Computed values

Al2Cu2NiRhTa2 (space group P-4m2, #115) was studied in r²SCAN, where its resistivity from phonons at 300 K (in the basal plane) equals 46.99 μΩ cm, its resistivity from phonons at 300 K (along c) equals 53.65 μΩ cm, its electron-phonon coupling constant λ equals 0.402 and its electrons' mean free path at 300 K equals 4.668 nm.